We ran DFT-PBEsol on trigonal BaCaAg2P2 (P-3m1) and found that its E_f is -0.78 eV/atom.